DFT-HSE06 run on CaLa2Ga (space group P4mm, No. 99) finished: density of states N(E) averaged over approximately E_F ± 0.2 eV = 0.646 states/eV per atom, Fermi velocity averaged over the Fermi surface = 2.789 10⁵ m/s
DFT-HSE06 run on K6Cu2IBr3 (space group C2, No. 5) finished: calculated bandgap = 2.6 eV
PET-OMat-S (machine-learned potential) run on ScRh2PtB (space group P4/mmm, No. 123) finished: single-crystal elastic constant C44 = 49.20 GPa, Voigt-Reuss-Hill Poisson ratio ν_VRH = 0.325, polycrystalline longitudinal sound velocity = 5.310 km s⁻¹, shear sound speed (polycrystalline) = 2.705 km s⁻¹, Debye temperature from elastic wave velocities = 371.6 K
DFT (LDA) run on SrMgCo2Si2 (space group P-3m1, No. 164) finished: net spin moment = 0.0 μB/atom
PET-MAD-S 1.6 (machine-learned potential) run on TiRh2Al3 (space group Pm, No. 6) (remark: without LO-TO splitting) finished: highest Γ-point phonon frequency = 413 1/cm
PET-OMAD-S (machine-learned potential) run on BaSrSc4S4Se4 (space group C222, No. 21) finished: E_form = -1.8 eV atom⁻¹
TM run on MgZn3Se4 (space group Pmm2) (remark: doubtful: it includes the strain energy of another functional's geometry) finished: E_form = -0.8 eV atom⁻¹
HISS run on Zr2RuCo3 (space group R-3m, No. 166) (remark: doubtful: the cells may be in different spin or electronic states, so their differences needn't come from the stated change) finished: V/N = 14 Å3/atom
PET-OMat-S (machine-learned potential) run on HfPtCuIn (space group F-43m, No. 216) finished: V/N = 17 Å3/atom
HISS run on BaRuP (space group P4/nmm, No. 129), at the lattice parameters of SrRuP finished: density of states N(E) averaged over approximately E_F ± 0.2 eV = 0.559 states/eV per atom
SevenNet-l3i5 (machine-learned potential) run on VRuPtAu (space group Pmmm) (remark: doubtful: the cell and its end members may not have kept one structure) finished: ΔE_mix vs. P4/mmm VRuPt2 and P4/mmm VRuAu2 = 11.00 meV per atom
MACE-MPA-0 (machine-learned potential) run on beta-PbO2 (space group P42/mnm, No. 136), uniaxially strained by +1.5% along [100] finished: E_strain = 0.587 meV per atom, uniaxial stress (tension positive) = 0.855 GPa
HSE12s run on LaPtGe3 (space group I4mm, No. 107) finished: V/N = 20 Å3/atom
DFT-HSE06 run on Pd2AgZn (space group P4/mmm, No. 123) finished: V/N = 15 Å3/atom
SevenNet-l3i5+D3(BJ) (machine-learned potential) run on BiSbAlS4Br (space group Cm, No. 8) finished: V/N = 23 Å3/atom
MACE-MPA-0 (machine-learned potential) run on Cs3AgO2 (space group Ibam, No. 72) (remark: without LO-TO splitting) finished: highest Γ-point phonon frequency = 432 1/cm